DFT results

Q: What does DFT (PBEsol) give for the (11-20) Ce2NiSi3 surface (space group #187) (4.0 Å film)?
A: The average DOS within approximately ±0.2 eV of the Fermi level is 1.954 states/eV per atom.